Computed values

According to rev-vdW-DF2, Hf(OtBu)4 adsorbed on bare Ru(0001) (coverage 0.63 per nm², intact) has a closest bonding distance of adsorbate Hf to surface Ru of 2.61 Å.